Calculated properties

PBE gives MoPbO3Se [No. 38] a density of electronic states g(E) within roughly 0.2 eV on either side of the Fermi level of 0.245 states/eV per atom and a maximum site-projected spin moment of 0.000 μ_B.

PBE gives AlInPSb [No. 160] (-2% biaxial strain parallel to (0001)) a density of electronic states g(E) within roughly 0.2 eV on either side of the Fermi level of 0.126 states/eV per atom, a strain energy per atom of 7.389 meV per atom and an average in-plane stress (tensile positive) of -2.076 GPa.

PBEsol predicts that hexagonal TiB2 (-3% biaxial strain parallel to (11-20)) has a density of electronic states g(E) within roughly 0.2 eV on either side of the Fermi level of 0.111 states/eV per atom, a strain energy per atom of 33.71 meV per atom and an average in-plane stress (tensile positive) of -22.61 GPa.

PBE gives GaAu3Zn3Sb [No. 160] a density of electronic states g(E) within roughly 0.2 eV on either side of the Fermi level of 0.322 states/eV per atom.

PBE predicts that Sn8AuNi [No. 21] has a density of electronic states g(E) within roughly 0.2 eV on either side of the Fermi level of 0.424 states/eV per atom.

TPSS gives Ti2Hf2CN3 [No. 160] a density of electronic states g(E) within roughly 0.2 eV on either side of the Fermi level of 0.358 states/eV per atom.

rev-vdW-DF2 predicts that Al5CuNi3Ru [No. 99] ([100]–[001] shear strain: +1.2%) has a density of electronic states g(E) within roughly 0.2 eV on either side of the Fermi level of 0.329 states/eV per atom, a strain energy per atom of 0.553 meV per atom and a shear stress σs of 1.200 GPa.

LDA predicts that YH2 [No. 225] (at the lattice parameters of LaH2) has a density of electronic states g(E) within roughly 0.2 eV on either side of the Fermi level of 0.296 states/eV per atom and an avg. Fermi velocity vF of 5.303 10⁵ m/s.

r2SCAN predicts that TeSe3 [No. 123] (+1.6% uniaxial deformation along [001], cell otherwise fixed) has a density of electronic states g(E) within roughly 0.2 eV on either side of the Fermi level of 0.524 states/eV per atom and a longitudinal stress in uniaxial tension (+) or compression (−) of 1.659 GPa.

PBE gives RuCePO [No. 129] (remark: doubtful: the average over energy may be far from the value at the Fermi level itself, and can even change the other way) a density of electronic states g(E) within roughly 0.2 eV on either side of the Fermi level of 0.269 states/eV per atom and a spin polarization near the Fermi level of -4.32 %.

PBEsol predicts that ordered Sn0.5Ge1.5Pb [No. 119] ([100] axis strained uniaxially by +1.5%) has a density of electronic states g(E) within roughly 0.2 eV on either side of the Fermi level of 0.138 states/eV per atom, a strain energy per atom of 1.152 meV per atom and a longitudinal stress in uniaxial tension (+) or compression (−) of 0.856 GPa.

LDA predicts that VGaCGe [No. 156] has a density of electronic states g(E) within roughly 0.2 eV on either side of the Fermi level of 0.643 states/eV per atom, an avg. Fermi velocity vF of 2.791 10⁵ m/s, a spin polarization near the Fermi level of 34.29 % and a maximum site-projected spin moment of 0.584 μ_B.